Simulation summary

PBEsol predicts that La2TiFeO6 in P4/mmm (remark: doubtful: it includes the strain energy of another functional's geometry) has an E_form of -2.91 eV per atom.
LDA gives Zr2Sn3Se10 in C2/m (remark: doubtful: it includes the strain energy of another functional's geometry) an E_form of -0.73 eV per atom.
PBEsol predicts that NaBCl4 in Cmcm has an E_form of -1.28 eV per atom.
LAK gives ZrSiC2 in P3m1 an E_form of -0.12 eV per atom.
PET-OMAD-S (machine-learned potential) gives a sheet of Hf2SSe3 an E_form of -1.38 eV per atom.
SevenNet-0 (machine-learned potential) gives Ti7C2N5 in C2/m (ordered C2/m structure with 43% unlike-atom pairs) an E_form of -1.57 eV per atom.
MACE-MPA-0 (machine-learned potential) predicts that Y3AlO6 in Cm has an E_form of -3.45 eV per atom.
PET-MAD-S 1.6 (machine-learned potential) gives PbCdGeSe4 in I-4 an E_form of -0.47 eV per atom.